Simulation summary

Q: What does r2SCAN+rVV10 give for MgCdGe2AsP3 in P1, triclinic?
A: The total (electronic + ionic) dielectric constant ε0 for screening of a point charge is 12.1.

Q: What does r2SCAN+rVV10 give for LaBi3S6 in P2_1/m, monoclinic?
A: The total (electronic + ionic) dielectric constant ε0 for screening of a point charge is 33.8.

Task: estimate the r2SCAN+rVV10 result for ZnAlSbTe in Pmn21.
Answer: total (electronic + ionic) dielectric constant ε0 for screening of a point charge 11.1

Task: estimate the r2SCAN+rVV10 result for Ga2SeS in P-3m1, trigonal.
Answer: total (electronic + ionic) dielectric constant ε0 for screening of a point charge 8.3

Q: What does r2SCAN give for Sn3BN3 in P6_3/m, hexagonal?
A: The total (electronic + ionic) dielectric constant ε0 for screening of a point charge is 24.7.

Task: estimate the r2SCAN+rVV10 result for Ba3Al3As5 in R-3c, rhombohedral.
Answer: total (electronic + ionic) dielectric constant ε0 for screening of a point charge 16.1

Q: What does r2SCAN give for SnGe2O4 in Pbam, orthorhombic?
A: The total (electronic + ionic) dielectric constant ε0 for screening of a point charge is 15.6.

Q: What does r2SCAN+rVV10 give for Bi3SbS6 in P2_1/m, monoclinic?
A: The total (electronic + ionic) dielectric constant ε0 for screening of a point charge is 57.2.

Q: What does r2SCAN+rVV10 give for NaBiSe2 in Fd-3m, cubic?
A: The total (electronic + ionic) dielectric constant ε0 for screening of a point charge is 45.1.

Task: estimate the r2SCAN result for MgHg2CdGe2Si2P8 in P1, triclinic.
Answer: total (electronic + ionic) dielectric constant ε0 for screening of a point charge 13.6

Q: What does r2SCAN+rVV10 give for Pb3Se2S in Pnma?
A: The total (electronic + ionic) dielectric constant ε0 for screening of a point charge is 216.9.

Task: estimate the r2SCAN result for TiO2 in Pbcn, orthorhombic.
Answer: total (electronic + ionic) dielectric constant ε0 for screening of a point charge 284.5

Task: estimate the r2SCAN+rVV10 result for CdBe4Te5 in I-4m2, tetragonal.
Answer: total (electronic + ionic) dielectric constant ε0 for screening of a point charge 9.0

Task: estimate the r2SCAN result for ThSiS4 in I41/acd.
Answer: total (electronic + ionic) dielectric constant ε0 for screening of a point charge 13.5

Task: estimate the r2SCAN result for CaMgS2 in Pmma.
Answer: total (electronic + ionic) dielectric constant ε0 for screening of a point charge 14.3

Q: What does r2SCAN give for Cs2Sn2O3 in I2_13, cubic?
A: The total (electronic + ionic) dielectric constant ε0 for screening of a point charge is 8.4.

Task: estimate the r2SCAN result for CdCN2 in R-3m, rhombohedral.
Answer: total (electronic + ionic) dielectric constant ε0 for screening of a point charge 10.4

Q: What does r2SCAN give for RbNaLu2O4 in P6_3/mmc, hexagonal?
A: The total (electronic + ionic) dielectric constant ε0 for screening of a point charge is 13.3.

Task: estimate the r2SCAN result for InGaS2 in Pmn21.
Answer: total (electronic + ionic) dielectric constant ε0 for screening of a point charge 12.3

Task: estimate the r2SCAN result for CuAl3P2Se2 in P-4m2.
Answer: total (electronic + ionic) dielectric constant ε0 for screening of a point charge 9.2